slab of Si(111) whose top-layer atoms are each capped with one Br, etch step (*Si)3SiBr + HCl(g) → (*Si)2SiBrCl + *SiH (HCl breaking the Si-Si back bond), computational cell spanning 1.15 nm² in the surface plane by r2SCAN+rVV10 => outward dipole moment of the cell at the TS relative to the unreacted surface -0.04 e Å, Hirshfeld charge on the reacting Cl atom at the transition state -0.08 e, Hirshfeld charge on the reacting H atom at the transition state -0.03 e, out-of-plane dipole change per cell with the reaction products still adsorbed (relative to the surface before reaction, positive outwards) 0.00 e Å
α-cristobalite SiO2(101) with 4.9 single silanols per nm², reaction O-H* + GeF4 → O-GeF3* + HF (first ligand exchange), 1.63 nm² cell by r2SCAN+rVV10 (remark: the saddle covers only part of the step) => outward dipole moment of the cell at the transition state relative to the unreacted surface -0.63 e Å